r2SCAN+U run on rhombohedral TiPdNi2O6 [R3, #146] finished: rms displacement along one axis at 298 K (Ni) = 0.064 Å, rms displacement along one axis at 298 K (Pd) = 0.049 Å, rms displacement along one axis at 298 K (Ti) = 0.061 Å, rms displacement along one axis at 298 K (O) = 0.070 Å
DFT-r2SCAN run on orthorhombic SnScAuS3 [Cmcm, #63] finished: rms displacement along one axis at 298 K (Au) = 0.118 Å, rms displacement along one axis at 298 K (Sc) = 0.116 Å, rms displacement along one axis at 298 K (Sn) = 0.141 Å, rms displacement along one axis at 298 K (S) = 0.103 Å
DFT-r2SCAN run on rhombohedral ZnCu2O4 [R3m, #160] finished: rms displacement along one axis at 298 K (Cu) = 0.068 Å, rms displacement along one axis at 298 K (Zn) = 0.075 Å, rms displacement along one axis at 298 K (O) = 0.077 Å
DFT-r2SCAN run on ZnSiO3 ilmenite finished: rms displacement along one axis at 298 K (Zn) = 0.073 Å, rms displacement along one axis at 298 K (Si) = 0.057 Å, rms displacement along one axis at 298 K (O) = 0.065 Å
DFT-r2SCAN run on α-Zn2BaAs2 [Pnma, #62] finished: rms displacement along one axis at 298 K (Ba) = 0.105 Å, rms displacement along one axis at 298 K (Zn) = 0.104 Å, rms displacement along one axis at 298 K (As) = 0.090 Å
r2SCAN+rVV10 run on monoclinic TmO2H2Cl [P2_1/m, #11] finished: rms displacement along one axis at 298 K (Tm) = 0.077 Å, rms displacement along one axis at 298 K (O) = 0.086 Å, rms displacement along one axis at 298 K (H) = 0.158 Å, rms displacement along one axis at 298 K (Cl) = 0.102 Å
r2SCAN+U run on Ba3Fe2SnO9 [P-3m1] finished: rms displacement along one axis at 298 K (Ba) = 0.070 Å, rms displacement along one axis at 298 K (Fe) = 0.064 Å, rms displacement along one axis at 298 K (Sn) = 0.055 Å, rms displacement along one axis at 298 K (O) = 0.099 Å
DFT-r2SCAN run on hexagonal PtMg2Si [P6_3/mmc, #194] finished: rms displacement along one axis at 298 K (Mg) = 0.093 Å, rms displacement along one axis at 298 K (Pt) = 0.070 Å, rms displacement along one axis at 298 K (Si) = 0.087 Å